Simulation summary

Calculations on an O atom (bonded to 1 In and 2 Zn; 3.30 Å from the defect) at interstitial H (charge +1; as a hydroxyl; nearest metals Zn at 2.4 Å, In at 2.5 Å, In at 2.7 Å, In at 2.7 Å and Zn at 3.6 Å) in low-density a-InGaZnO4 model with ρ = 5.24 g·cm⁻³ with r2SCAN meta-GGA (remark: not checked against measurements; a learned potential made the glass; without the cell's charged background, about 0.2 eV higher per unit of positive charge; with the core hole its sign may differ) yield an O 1s binding energy shift in the initial-state approximation, relative to the O mean in the pristine film of -0.42 eV and an initial-state contribution to the O 1s binding energy shift, referenced to the same atom with no defect present of 0.18 eV.